DFT results

amorphous InGaZnO4, O atom (bonded to 1 Ga and 3 Zn; 3.10 Å from the defect) at an O vacancy (charge 0; the missing O was bonded to 2 In, 1 Ga and 1 Zn; nearest metals Ga at 1.4 Å, In at 2.0 Å, Zn at 2.5 Å, In at 2.7 Å and Zn at 3.2 Å) by r²SCAN (remark: not checked against measurements; a learned potential made the glass; with the core hole its sign may differ) -> initial-state O 1s core-level binding energy shift relative to the O average in the defect-free film 0.20 eV, change in the atom's initial-state O 1s binding energy on introducing the defect -0.26 eV